DFT results

Pmc21 MgZnO2 doped with 2.6×10^21 cm^-3 Ga on Mg sites (12.5% substitution), ordered alloy, periodic array of neutral dopants, at the undoped r2SCAN lattice, no spin-orbit coupling | TASK on r²SCAN geometries (remark: the same calculation in HSE06 missed its lab check) | theoretical change in E_g with doping (host-like valence edge to host-like conduction edge): -0.379 eV
bixbyite In2O3 (Ia-3), N on O's site, charge -1, no free-carrier scattering, 1e20 defects/cm³ | HSE06 (partly with r²SCAN force constants) + T-matrix and Boltzmann transport (remark: the same calculation in r2SCAN missed its lab check on dopants that give free carriers; the defect's scattering is probably a little low) | defect contribution to the mean phonon scattering rate at 0.5 THz: 0.0034 ns⁻¹ | defect contribution to the mean phonon scattering rate at 1 THz: 0.053 ns⁻¹ | defect contribution to the mean phonon scattering rate at 1.5 THz: 0.28 ns⁻¹ | defect contribution to the mean phonon scattering rate at 2 THz: 0.97 ns⁻¹ | defect contribution to the mean phonon scattering rate at 3 THz: 6.4 ns⁻¹ | defect contribution to the mean phonon scattering rate at 4 THz: 13 ns⁻¹
rhombohedral perovskite LaAlO3, N_O–N_O center, charge +2, C1 symmetry, local vibrational mode: the only one, mainly a stretch of N-N | r²SCAN (remark: its lab check passed, but had no case like this) | ω_harm: 1415 cm^-1 | harmonic frequency with ¹⁵N substituted for ¹⁴N at both N atoms of the defect: 1368 cm^-1
bare m-HfO2(-111) surface, Cl atom (bonded to Si; one of 3 alike) of intact adsorbed Si2Cl6, coverage 0.76 per nm² | HSE06 ΔSCF on r²SCAN+rVV10 geometries (remark: not checked against measurements; at best metastable, as a reacted form is lower) | ΔBE(Cl 2p3/2) vs. Cl bonded to Si in Si2Cl6(g): -1.70 eV
CdI2-type HfS2, point defect N_i | DD-RSH-CAM (remark: a lower state may be missing; this method missed its lab check) | highest stable defect charge state: 1 e | q_min (lowest stable charge state): -1 e
alpha-Al2O3, F_O–Ca_Al center, charge -1, spin 1/2, about C1 symmetry, nucleus: Al with 5 O at 1.81 to 2.04 Å, 2.72 Å from the atom with the most spin | DD-PBE0 on HSE06 geometries (remark: this charge is never the stable one) | ²⁷Al quadrupolar coupling constant: -5.11 MHz | local spin population from Voronoi analysis: 0.080 electrons
reaction Rh(C2H4)2(acac)* → Rh(CH3C(O)CHC(CH2)O)(C2H4)2* + H* on Rh(111) precovered with 10.2 O per nm², 1.57 nm² cell, acac: acetylacetonate | harmonic transition-state theory on r²SCAN+rVV10//rev-vdW-DF2 (remark: the same calculation in rev-vdW-DF2 missed its lab check on clean surfaces' barriers; the energy of spin polarization is rev-vdW-DF2's; includes a transfer of charge that depends on the cell, and is probably overstated; the slab's lower magnetic state isn't used; may be too fast, as any rise to the separated fragments isn't counted) | 200 °C forward rate constant, log10(k/s⁻¹): 2.8 | 300 °C forward rate constant, log10(k/s⁻¹): 4.5 | 400 °C forward rate constant, log10(k/s⁻¹): 5.7
amorphous SiO2 with 2.1 OSiMe3/nm² and 2.1 OH/nm², recoil ejection of H from the surface, kick along the outward normal to the H atom, which has 1 H-O bond to the surface and lies 3.80 Å below the highest atom, 1.45 nm² cell at 0 K, one trajectory after a recoil of 8.55 eV | r²SCAN molecular dynamics (remark: a learned potential made the glass) | force on hydrogen directed back towards the surface at 15.12 fs: 0.59 eV/Å | force on hydrogen directed back towards the surface at 18.27 fs: 0.14 eV/Å | force on hydrogen directed back towards the surface at 21.54 fs: -0.03 eV/Å | force on hydrogen directed back towards the surface at 24.84 fs: -0.01 eV/Å | force on hydrogen directed back towards the surface at 28.13 fs: 0.01 eV/Å | force on hydrogen directed back towards the surface at 31.43 fs: 0.01 eV/Å
a single Ga adatom on Cu(100) | RPBE (remark: the same calculation in r2SCAN+rVV10 missed its lab check on metal adatoms) | E_b of the adatom relative to the free atom (negative = bound): -2.573 eV
HfZrO4 (Cmmm), Be on Hf's site | r²SCAN | unpaired electron number in the q = +2 state: 0.0 | unpaired electron number in the q = +1 state: 1 | unpaired electron number in the q = 0 state: 0.0 | unpaired electron number in the q = -2 state: 0.0
the reaction Nb(CH3)3Cl2* → Nb(CH2)(CH3)2Cl2* + H* on Si-terminated NbSi2(10-12) precovered with 9.8 H per nm², 1.53 nm² cell | harmonic transition-state theory on r²SCAN+rVV10//rev-vdW-DF2 (remark: the same calculation in rev-vdW-DF2 missed its lab check on clean surfaces' barriers; the surface itself rearranges; the layer rearranges into a higher form than its reference, and a lower one may exist; may be too fast, as any rise to the separated fragments isn't counted) | log10 of the reactive sticking coefficient at 300 °C, neglecting site blocking by the layer: -6.1
wurtzite AlN (P63mc), Cr on Al's site, charge -2, spin 5/2, about C3v symmetry, nucleus: N with 3 Al at 1.82 Å and 1 Cr at 2.13 Å, 2.13 Å from the atom with the most spin | HSE06 | ¹⁴N isotropic hyperfine coupling constant: -1.46 MHz | ¹⁴N anisotropic hyperfine constant b (A∥ = a + 2b): -0.27 MHz | quadrupolar coupling constant C_Q for nitrogen-14: 0.07 MHz | local spin population from Voronoi analysis: 0.065 electrons | integrated s spin density inside the atomic PAW sphere: -0.003 electrons | site-projected net spin of p character (PAW sphere): -0.008 electrons
nitrogen in place of oxygen close to where SiO2 meets the polar surfaces of the 4H polytype of SiC, 0.9 Å into the amorphous SiO2 from interface 1, the Si face, (0001), of 4H-SiC against SiO2, at a site bonded to 2 Si | HSE06 (remark: one site in one model; this method missed its lab check) | (0/-1) charge transition level above the VBM of 4H-SiC: 1.10 eV | 0/-1 transition level below the CBM of 4H-SiC: 2.03 eV | ε(0/-1) − E_VBM, a-SiO2: 3.32 eV | (0/-1) charge transition level below the CBM of amorphous SiO2: 4.15 eV
reaction Ir(hfac)(CO)2* → Ir(hfac)(CO)* + CO* on Ir(100), hfac: hexafluoroacetylacetonate | harmonic transition-state theory on RPBE//rev-vdW-DF2 (remark: a bond is so stretched that an adsorbate may be little more than its pieces; the barrier may be too low, as DFT didn't follow the whole path; it probably has a faster way to split) | log10 of the reverse rate constant in s⁻¹ at 300 °C, per site at unit coverages: 4.3
(0001) surface of β-Si3N4 covered by 6.0 NH2 and 6.0 NH per nm², reaction Co(CO)3(NO) → Co(CO)2(NO)* + CO (neutral ligand's displacement), 1.50 nm² cell | r²SCAN+rVV10 | Co-N bond length of the newly formed bond in the product: 2.06 angstrom
hexagonal La2O3 (P-3m1), N_O–N_O center, charge -1, spin 1/2, on the O site with 6 La at a mean 2.73 Å and the O site with 4 La at a mean 2.39 Å, about Cs symmetry, nucleus: La with 6 O at 2.37 to 2.86 Å and 1 N at 2.39 Å, 5.08 Å from the atom with the most spin | HSE06 (remark: this charge is never the stable one; the isotropic part lacks core polarization) | isotropic part of the ¹³⁹La hyperfine tensor: 21.7 MHz | ¹³⁹La dipolar hyperfine term A_dip (A∥ = A_iso + 2A_dip): 1.69 MHz
reaction Ti(N(CH3)2)2* → Ti(CH3NCH2)(N(CH3)2)* + H* on Si/Ti-terminated Ti5Si3(0001) | harmonic transition-state theory on optB88-vdW//rev-vdW-DF2 (remark: the same calculation in rev-vdW-DF2 missed its lab check on barriers; the program warned about an electronic state) | 200 °C forward rate constant, log10(k/s⁻¹): 13.0 | 300 °C forward rate constant, log10(k/s⁻¹): 13.1 | 400 °C forward rate constant, log10(k/s⁻¹): 13.1 | log10 of the reverse rate constant in s⁻¹ at 300 °C, per site at unit coverages: -2.1
H-decorated V_Ga near the Al2SiO5/GaN(0001) interface, 3.5 Å into the GaN from interface 1, the Ga face, (0001), of GaN against Al2SiO5 | HISS (remark: one site in one model; the defect moves or rebonds away from this site; includes a wider rearrangement of the stack; the same calculation in HSE06 missed its lab check) | +2/-1 CTL relative to the GaN VBM: 1.95 eV
polar orthorhombic HfO2 with Ti substituting for 12.5% of the cations, (111) film at 0% biaxial strain, one quasi-random Hf28Ti4O64 cell, uniform polarization reversal with oxygen crossing the cation planes, through Pbcm | HSE06 on r²SCAN+rVV10 geometries | theoretical band gap E_g (at the transition state): 4.60 eV
SiHCl3 on clean Ta(110), coverage 0.81 per nm², intact | r²SCAN+rVV10 (remark: at best metastable, as a reacted form is lower in r2SCAN+rVV10) | net QTAIM charge of the adsorbate: -0.15 e | work function change upon adsorption: -1.10 eV
N2H4* dissociation to NH2NH* and H* on the PhEt-covered Ru(10-15) surface (1.8 PhEt/nm²), 1.69 nm² cell, PhEt: ethylbenzene | RPBE//rev-vdW-DF2 | activation energy (E_a) relative to the adsorbed reactant state: 0.73 eV | reverse reaction barrier with respect to separately adsorbed products: 1.11 eV
one calcium atom on an unsupported 1T-phase HfS2 monolayer with one sulfur vacancy on the upper side, where it lands from above | r²SCAN+rVV10 (remark: the spin state depends on the k-mesh) | Hirshfeld moment on Ca: 0.03 μ_B | net magnetic moment (spin): 2 μ_B
wurtzite GaN, Si_Ga–Ca_Ga center, net spin 1 μB at charge +1 and 0 μB at charge 0 | DD-r²SCAN + one-dimensional multiphonon theory with HSE06 coupling (remark: from an extrapolated curve; such values missed their lab check badly, and real capture can be far faster) | hole trapping cross-section at 300 K, direct multiphonon mechanism, trap charge 0 before capture: 2.8e-14 cm²
(001) face of fluorinated anatase TiO2 (terminal F: 4.7 per nm²) after 2.3 O per nm² were each replaced by 2 F atoms, 1.28 nm² cell | RPBE//r²SCAN+rVV10 (remark: a rebuilt layer, which a real surface needn't reach) | ΔE_vac vs. the unmodified surface (referenced to the potential deep in the slab): 0.11 eV